We ran DFT (r2SCAN) on K2HfS3 [Pnma] and found that its net magnetization is 0.0 μB/atom.